DFT results

clean tungsten (110) surface, (cyclopentadienyl)trimethoxohafnium adsorbed on a full inhibitor layer of (dimethylamino)trimethylsilane (bound by SiMe3(NMe2) → SiC5H14N* + ½ H2; 2.0 per nm²), less one molecule per cell,, 1.48 nm² cell by r²SCAN+rVV10 → shortest distance from the molecule's O to the surface's W 2.07 Å, shortest distance from the molecule's Hf to the surface's W 2.77 Å, height of the precursor Hf atom above the topmost heavy atom of the undisturbed layer -2.4 Å, Q$_{Bader}$(adsorbate) -0.66 e